Computed values

Q: What does r2SCAN give for cubic Hf6Os7Ga16 (No. 225)?
A: The net moment is 0.00 μB/atom.

Task: estimate the r²SCAN+rVV10 result for a (001) slab of monoclinic LiVMoO6 (No. 12).
Answer: semilocal ionisation energy 9.30 eV and semilocal electron affinity 6.38 eV